Simulation summary

When Ge(S) (site 1 of 3) in AgCd2GaS4 (#31) (1 in 16) is calculated with RS-DDH, the calculated HOMO-LUMO gap is 1.270 eV. When Nb(Se) (site 1 of 3) in HfSe3 (#11) (1 in 24) is calculated with HSE06+D3(BJ), the calculated HOMO-LUMO gap is 0.000 eV. We ran hybrid DFT (HSE06) on Al(Sb)⁰ in ordered In0.5Al0.5As0.5Sb0.5 (#156) (36-atom cell) and found that its calculated HOMO-LUMO gap is 0.000 eV. When a neutral Hg vacancy in HgPbO3 (R-3) (40-atom cell) is calculated with hybrid DFT (HSE06) (remark: doubtful: the moment doesn't fit the electron count, so bands are partly filled on this k-mesh), the calculated HOMO-LUMO gap is 0.000 eV, the total magnetization of the cell is 2.249 μB and the max. atomic spin moment ms is 0.237 μB. We ran CAM-B3LYP on Cd(Cu) in Cu2SiS3 (#36) (1 in 12) and found that its calculated HOMO-LUMO gap is 3.714 eV, its total magnetization of the cell is 1 μB and its max. atomic spin moment ms is 0.204 μB. When As(Hg) in stannite-type Cu2HgSnS4 (1 in 4) is calculated with DFT (r2SCAN), the calculated HOMO-LUMO gap is 0.000 eV. When Al(Zn) (site 2 of 4) in ordered Hg0.5Zn0.5S0.75Te0.25 (#6) (1 in 8) is calculated with hybrid DFT (HSE06), the calculated HOMO-LUMO gap is 0.000 eV. We ran SCAN0 on Co(Ga) in CaGaAlS4 (#15) (1 in 6) and found that its calculated HOMO-LUMO gap is 1.608 eV, its total magnetization of the cell is 4 μB and its max. atomic spin moment ms is 2.679 μB. We ran r²SCAN+SOC on Ir(Si) in Si2CN4 (#41) (12.5% Ir) and found that its calculated HOMO-LUMO gap is 0.650 eV. When Va(Li)⁰ in LiVN2 (#122) (40-atom cell) is calculated with DD-RSH-CAM, the calculated HOMO-LUMO gap is 0.000 eV, the total magnetization of the cell is 1 μB and the max. atomic spin moment ms is 0.151 μB. When N(O) in SrHOBr (#12) (1 in 8) is calculated with GW (G₀W₀@r²SCAN), the calculated HOMO-LUMO gap is 3.792 eV. When Ga(Zn) (next to 4 Se) in Hg4Zn2Se3Te3 (#156) (1 in 6) is calculated with DFT-PBEsol, the calculated HOMO-LUMO gap is 0.000 eV. We ran hybrid DFT (HSE06) on Hg substituting for In (site 2 of 2) in In3AlAs2Sb2 (Amm2) (1 in 12) and found that its calculated HOMO-LUMO gap is 0.000 eV. We ran DFT (LDA) on Ge(Sn)⁰ (site 4 of 7) in ordered Sn0.4375Ge0.5625 (#1) (32-atom cell) and found that its calculated HOMO-LUMO gap is 0.000 eV. We ran DFT (r2SCAN) on Ge(Mo) in C40 MoSi2 (1 in 9) and found that its calculated HOMO-LUMO gap is 0.000 eV. When Va(Ga)⁰ (site 6 of 6) in Ga6P2AsSb3 (#1) (24-atom cell) is calculated with DFT (LDA), the calculated HOMO-LUMO gap is 0.000 eV. When a neutral O vacancy (2-fold site) in ZnV2O6 (Amm2) (36-atom cell) is calculated with optPBE-vdW, the calculated HOMO-LUMO gap is 0.000 eV. When a neutral Tl interstitial in YTlGeBr6 (P312) (27-atom cell) is calculated with DFT (r2SCAN) (remark: doubtful), the calculated HOMO-LUMO gap is 0.304 eV. When S(Br) in HfCl2Br2 (#13) (1 in 12) is calculated with PBE0, the calculated HOMO-LUMO gap is 2.686 eV, the total magnetization of the cell is 1 μB and the max. atomic spin moment ms is 0.616 μB. We ran DD-PBE0 on K2NaMnCl6 (#87) and found that its calculated HOMO-LUMO gap is 2.691 eV and its max. atomic spin moment ms is 3.835 μB. We ran DD-RSH-CAM on P(Se) (next to 3 Cd and 1 Mg) in MgCd5S2Se4 (#146) (1 in 8) and found that its calculated HOMO-LUMO gap is 1.146 eV, its total magnetization of the cell is 1 μB and its max. atomic spin moment ms is 0.458 μB. When CdSnPAs (P1) is calculated with OFR2, the calculated HOMO-LUMO gap is 0.087 eV. We ran hybrid DFT (HSE06) on Pb(In) (site 2 of 4) in ordered In0.8Al0.2As0.6Sb0.4 (#1) (1 in 12) and found that its calculated HOMO-LUMO gap is 0.000 eV. We ran DFT (r2SCAN) on P substituting for O (site 2 of 2) in SrZrO3 (Pnma) (8.33% P) and found that its calculated HOMO-LUMO gap is 0.673 eV.